DFT results

[HSE06 on r²SCAN geometries] amorphous InGaZnO4 of low density (5.53 g/cm³), In atom (neighbours O at 2.11, 2.19, 2.21 and 2.38 Å; H at 2.10 Å; nearest metal Ga at 3.03 Å; 1.94 Å from the defect) with the most spin in its sphere at an O vacancy holding one H (charge 0; as H on metal; the missing O was bonded to 2 In and 1 Ga; nearest metals In at 1.9 Å, Ga at 2.0 Å, In at 2.2 Å, Zn at 3.9 Å and Zn at 3.9 Å) (remark: not checked against measurements; a learned potential made the glass; this method's Ga and In couplings were 30 to 70% too small in two measured radicals; the isotropic part lacks core polarization; this form is never the stable one in HSE06): isotropic ¹¹⁵In hyperfine coupling = 2587 MHz, principal ¹¹⁵In hyperfine value (smallest in size) = 2519 MHz, principal ¹¹⁵In hyperfine value (middle in size) = 2524 MHz, principal ¹¹⁵In hyperfine value (largest in size) = 2719 MHz
[r²SCAN+rVV10//rev-vdW-DF2] the reaction MoOBr2* → MoBr2* + O* on Si-terminated Mo5Si3(110) (remark: the same calculation in rev-vdW-DF2 missed its lab check; the saddle has no imaginary mode on a rigid slab; the barrier may be too low, as DFT didn't follow the whole path): activation barrier from the adsorbed reactant = 0.26 eV